| Crystal | Symmetry | System | Functional | Surface energy σ [J m⁻²] |
|---|---|---|---|---|
| BiSnCuAu (11-20) | P3m1, no. 156 | 8.9 Å thick film | GGA-PBE | 0.54 |